Calculated properties

[DFT (PBEsol)] F diffusing through the bulk of bcc W (remark: the same calculation in r2SCAN missed its lab check): migration barrier of the interstitial F = 0.36 eV